DFT results

1. bare rutile SnO2(110), ordered monolayer of the carboxylic acid C13H10O2 (R-COOH → RCOO* + H*, R = biphenyl-4-yl, H* on a surface anion), 4.66 molecules per nm², 2 per cell: rev-vdW-DF2 (remark: this kind of calculation missed its lab check; sensitive to the slab's thickness; such changes were mostly too negative; not every molecule is bonded to the surface; protons moved, so the layer isn't quite the equation's product) vacuum level shift ΔE_vac on coating, excluding band bending -2.82 eV
2. bare AlN(10-10) surface, ordered monolayer of the sulfonic acid C10H5F17O3S (R-SO3H → RSO3* + H*, R = 1H,1H,2H,2H-perfluorodecyl, H* on a surface anion), packing density 2.59 molecules/nm², 2 per supercell: r2SCAN+rVV10 on rev-vdW-DF2 geometries (remark: this kind of calculation missed its lab check; such changes were mostly too negative) vacuum level shift ΔE_vac on coating, excluding band bending 0.28 eV
3. Ir(111) (clean surface), ordered monolayer of the carboxylic acid C7H6O2 (R-COOH → RCOO* + ½ H2, R = phenyl), packing density 4.49 molecules/nm², 2 per supercell: optB88-vdW on rev-vdW-DF2 geometries (remark: this kind of calculation missed its lab check; such changes were mostly too negative; noisy by about 0.05 eV) WF shift vs. uncoated substrate -2.29 eV
4. Ag(111) (clean surface), ordered monolayer of the sulfonic acid C4H10O3S (R-SO3H → RSO3* + ½ H2, R = butyl), packing density 4.63 molecules/nm², 1 per supercell: rev-vdW-DF2 (remark: this kind of calculation missed its lab check; such changes were mostly too negative) WF shift vs. uncoated substrate -1.16 eV